When Au substituting for Co (next to 10 Co and 2 Cu) in Co6Cu [C2/m] (1 in 30) is calculated with DFT-PBEsol, the substitution energy is 0.68 eV.

We ran hybrid DFT (HSE06) on Sn substituting for In (site 6 of 7) in In7GaAs6Sb2 [Pm] (1 in 14) (remark: doubtful) and found that its substitution energy is 1.15 eV.

When Sn substituting for Si in SrAuSi [P-6m2] (1 in 8) is calculated with hybrid DFT (HSE06) (remark: doubtful: it includes the strain energy of another functional's geometry), the substitution energy is -0.21 eV.

We ran WC on a strontium atom occupying a barium lattice site (site 2 of 3) in Ba5La3S8 [No. 166] (1 of 10 replaced) (remark: doubtful: it includes the strain energy of another functional's geometry) and found that its substitution energy is -0.22 eV.

We ran DFT-PBEsol on an oxygen atom occupying a fluorine lattice site in F6LiW [No. 225] (1 of 24 replaced) and found that its substitution energy is -0.42 eV.

When a gallium atom occupying a silicon lattice site (5-fold site) in La2Pt4Si3Sn [No. 21] (1 of 9 replaced) is calculated with PET-OMat-S (machine-learned potential), the substitution energy is 0.15 eV.

We ran MACE-MPA-0 (machine-learned potential) on a scandium atom occupying a titanium lattice site in Ge3Ru4Ti [No. 139] (1 of 4 replaced) and found that its substitution energy is 0.06 eV.

When a phosphorus atom occupying a nitrogen lattice site (site 2 of 3) in CHf4N5Zr2 [No. 12] (1 of 15 replaced) is calculated with DFT-PBEsol, the substitution energy is 3.32 eV.

When a tin atom occupying an antimony lattice site (next to 4 In) in As4Ga3In3Sb2 [No. 25] (1 of 4 replaced) is calculated with rev-vdW-DF2 (remark: doubtful: it includes the strain energy of another functional's geometry), the substitution energy is 0.46 eV.

We ran PET-OMat-S (machine-learned potential) on a cobalt atom occupying an iron lattice site in FeSi3Zr3 [No. 12] (1 of 6 replaced) and found that its substitution energy is -0.28 eV.

We ran DFT (r2SCAN) on Bi substituting for As in In4PAsSb2 [P3m1] (1 in 4) and found that its substitution energy is 0.75 eV.

We ran DFT-PBEsol on a tungsten atom occupying a zirconium lattice site in N4Y3Zr2 [No. 164] (1 of 8 replaced) and found that its substitution energy is 3.53 eV.

When a silver atom occupying a copper lattice site in AlCuV2 [No. 123] (1 of 8 replaced) is calculated with DFT-PBEsol, the substitution energy is 0.73 eV.

We ran SevenNet-l3i5+D3(BJ) (machine-learned potential) on a sulfur atom occupying a tellurium lattice site in Cd2SeTe [No. 156] (1 of 9 replaced) and found that its substitution energy is -0.65 eV.

When a manganese atom occupying a bismuth lattice site in alpha-BiFeO3 (1 of 6 replaced) is calculated with hybrid DFT (HSE06) (remark: doubtful: it includes the strain energy of another functional's geometry), the substitution energy is -0.03 eV.

We ran DFT-PBEsol on a lead atom occupying an aluminum lattice site in AlCu4GaScTi [No. 123] (1 of 4 replaced) and found that its substitution energy is 1.73 eV.

When a chlorine atom occupying a sulfur lattice site (next to 2 Mo and 1 W) in a sheet of MoS2Se2W (1 of 12 replaced) is calculated with N12 (remark: doubtful: it includes the strain energy of another functional's geometry), the substitution energy is 1.40 eV.

We ran hybrid DFT (HSE06) on a selenium atom occupying a phosphorus lattice site in Ca5P2Sb [No. 69] (1 of 8 replaced) and found that its substitution energy is -1.02 eV.

When a silver atom occupying a ruthenium lattice site in Ba3O9Ru2Zr [No. 194] (1 of 4 replaced) is calculated with hybrid DFT (HSE06), the substitution energy is 4.26 eV.

We ran DFT-PBEsol on a gold atom occupying an aluminum lattice site in calcium titanate-type Al2MgO4 (1 of 12 replaced) and found that its substitution energy is 9.81 eV.

When a silicon atom occupying a nitrogen lattice site in N2NaTa [No. 122] (1 of 16 replaced) is calculated with MACE-MPA-0 (machine-learned potential), the substitution energy is 4.56 eV.

When a germanium atom occupying a carbon lattice site (site 3 of 5) in C5Si2Ti2W [No. 160] (1 of 20 replaced) is calculated with PET-OMAD-S (machine-learned potential), the substitution energy is 2.57 eV.

When Pd substituting for Ti in B2 TiCo [Pm-3m] (1 in 16) is calculated with DFT (r2SCAN), the substitution energy is 0.61 eV.

We ran DFT (r2SCAN) on a bismuth atom occupying a silicon lattice site in Cu2Se3Si [No. 36] (1 of 6 replaced) and found that its substitution energy is 1.21 eV.

When a silicon atom occupying an antimony lattice site (next to 1 Au, 2 Pt and 1 Sb) in AuPt3Sb8 [No. 148] (1 of 16 replaced) is calculated with hybrid DFT (HSE06) (remark: doubtful: it includes the strain energy of another functional's geometry), the substitution energy is 0.27 eV.

We ran vdW-DF-cx on an indium atom occupying a mercury lattice site in spinel Cr2HgO4 (1 of 4 replaced) (remark: doubtful: it includes the strain energy of another functional's geometry) and found that its substitution energy is -0.78 eV.

When a sodium atom occupying a strontium lattice site in Ba3In4Sr2 [No. 164] (1 of 8 replaced) is calculated with PET-MAD-S 1.6 (machine-learned potential), the substitution energy is 0.69 eV.

When Hf substituting for Te in alpha-TeO2 [P41212] (1 in 8) is calculated with WC (remark: doubtful: it includes the strain energy of another functional's geometry), the substitution energy is -6.73 eV.

When an oxygen atom occupying a nitrogen lattice site (site 1 of 8) in Al2InN4Sc [No. 156] (1 of 32 replaced) is calculated with DFT (LDA) (remark: doubtful: it includes the strain energy of another functional's geometry), the substitution energy is -2.20 eV.

We ran r2SCAN+D3(BJ)-ATM on a gold atom occupying a silver lattice site in AgCu7 [No. 65] (1 of 4 replaced) (remark: doubtful: it includes the strain energy of another functional's geometry) and found that its substitution energy is -0.54 eV.

When a gallium atom occupying a zinc lattice site in Ni9Sb2Zn [No. 123] (1 of 4 replaced) is calculated with DFT-PBEsol, the substitution energy is -0.78 eV.

We ran vdW-DF-cx on a chlorine atom occupying an oxygen lattice site in AlOSr3 [No. 221] (1 of 8 replaced) (remark: doubtful: it includes the strain energy of another functional's geometry) and found that its substitution energy is 2.56 eV.